Simulation summary

Sc2O3 (R-3c) was studied in DFT (PBEsol), where its calculated minimum direct energy gap equals 4.265 eV. As measured, Sc2O3 (Ia-3) has a band gap of 5.9 eV (single crystal).
paraelectric barium aluminate (-2.4% biaxial strain parallel to (0001)) was studied in HSE06 hybrid DFT, where its calculated minimum direct energy gap equals 5.957 eV, its ΔE vs. the undeformed cell equals 11.19 meV atom⁻¹ and its ⟨σ∥⟩ (tension positive) equals -4.993 GPa. In the lab, unstrained BaAl2O4 (P63) shows a band gap of 5.8 eV (approximate).
selenium dioxide (Pmc2_1) (-1.5% biaxial strain parallel to (100)) was studied in r2SCAN+D4, where its calculated minimum direct energy gap equals 4.454 eV.
Within evGW0@r2SCAN, sulfur (Pnnm) is found to have a calculated minimum direct energy gap of 4.084 eV.
Cr2S3Se (P3m1) was studied in HSE06+D3(BJ), where its calculated minimum direct energy gap equals 0.831 eV.
Within r2SCAN meta-GGA, In2AlGaSe6 (P1) (+2.25% uniaxial strain along [001], other dimensions held) is found to have a calculated minimum direct energy gap of 1.459 eV.
InAl7P2As6 (Pm) was studied in PBEsol+D3(BJ), where its calculated minimum direct energy gap equals 1.349 eV.
Within r2SCAN0, Li2NbVSe4 (P-6m2) is found to have a calculated minimum direct energy gap of 1.446 eV.
Within DD-r2SCANH, NaLiNb2Te4 (P-3m1) is found to have a calculated minimum direct energy gap of 1.431 eV.
Within DD-PBE0, LiCaCl3 (Cmc2_1) ([001]–[010] shear strain: +3.38%) is found to have a calculated minimum direct energy gap of 8.252 eV.
Within GW (G0W0 from r2SCAN), Rb2TeO2F4 (I4/m) (uniaxial strain ∥ [100]: -2.25%) is found to have a calculated minimum direct energy gap of 7.478 eV and a median ħω of optical transitions of 17.57 eV.
Ca3CdNb2O9 (P-3m1) was studied in DFT (PBEsol), where its calculated minimum direct energy gap equals 2.878 eV.
Within HSE06 hybrid DFT, Ca6HfS8 (Fm-3m) (uniaxial strain ∥ [111]: -1.5%) is found to have a calculated minimum direct energy gap of 3.221 eV, a directional harmonic mean hole mass ⟨1/mh*⟩⁻¹ of 0.669 m_e, a ΔE vs. the undeformed cell of 1.475 meV atom⁻¹ and an axial stress under uniaxial loading (tensile positive) of -1.202 GPa.
C26H20N2O4Te4 (C2/c) was studied in HSE06+D3(BJ), where its calculated minimum direct energy gap equals 1.401 eV.
Within HSE06+D3, carbon ditelluride (P4_2/mnm) (remark: doubtful: two programs disagree under rVV10) is found to have a calculated minimum direct energy gap of 2.363 eV.
Within GW (G0W0 from r2SCAN), Ag2SiS3 (P21/c) (+1% uniaxial strain along [010]) is found to have a calculated minimum direct energy gap of 2.668 eV.